crystal & symmetry & case & functional & work function Φ [eV] \\
\hline
MgSn$_{2}$ (110) & No. 12 & 6.1 Å film & r2SCAN & 3.8 \\
TiNbMnRu (110) & No. 216 & 4.3 Å film & PBEsol & 4.4 \\